DFT results

Within DFT-HSE06, CsBaSb (P4/nmm, tetragonal) is found to have a calculated smallest direct gap of 1.581 eV.

Pd5Ga (P-62m, hexagonal) was studied in DFT-r2SCAN, where its calculated band gap equals 0.00 eV.